Simulation summary

WP2 (Cmc21), (010) surface, 11.1 Å film / DFT (PBE) (remark: doubtful: it includes the strain energy of another functional's geometry) / surface formation energy 1.41 J m⁻²
ZrFePdSi2 (I-4m2), (100) surface, 7.7 Å film / DFT (PBEsol) (remark: doubtful: it includes the strain energy of another functional's geometry) / surface formation energy 2.39 J m⁻²
CuO (copper monoxide) (P4_2/mmc), (101) facet, slab thickness = 7.6 Å / PET-OMAD-S (machine-learned potential) / surface formation energy 0.71 J m⁻²
InAl4P5 (R3m), (11-20) surface, 7.8 Å film / DFT (r2SCAN) (remark: doubtful: it includes the strain energy of another functional's geometry) / surface formation energy 0.92 J m⁻²
As2CaCoNi (I-4m2), (100) facet, slab thickness = 8.0 Å / WC (remark: doubtful: it includes the strain energy of another functional's geometry) / surface formation energy 1.28 J m⁻²
CdAs2O6 (P-31m), (11-20) surface, 7.3 Å film / DFT (PBEsol) / surface formation energy 1.16 J m⁻²
alpha-cristobalite silicon(IV) oxide, (100) facet, slab thickness = 5.1 Å / PET-OMAD-S (machine-learned potential) / surface formation energy 0.67 J m⁻²; vs measured: SiO2 (phase not stated): mean surface energy = 0.307 J/m² (silica)
LiAlF4 (P-43m), (110) surface, 8.8 Å film / DFT (PBEsol) / surface formation energy 0.29 J m⁻²
Al5GaSb6 (Cm), (010) facet, slab thickness = 6.6 Å / DFT (r2SCAN) (remark: doubtful: it includes the strain energy of another functional's geometry) / surface formation energy 0.69 J m⁻²
InSbTe3 (Cc), (010) facet, slab thickness = 16.3 Å / DFT (PBE) / surface formation energy 0.12 J m⁻²
MnP-type platinum monogermanide (Pnma), (001) facet, slab thickness = 9.1 Å / DFT (r2SCAN) / surface formation energy 1.22 J m⁻²
TaN (tantalum(III) nitride) (P-6m2), (11-20) facet, slab thickness = 7.3 Å / DFT (PBE) / surface formation energy 3.07 J m⁻²